Computed values

Crystal	Case	Theory	Remark	Shortest bond from adsorbate W to surface Mo [angstrom]
W(CO)6 adsorbed on bare Mo(110)	coverage 0.89 per nm², intact	vdW-DF2	partly dissociated, with a bond stretched by over 18%	2.80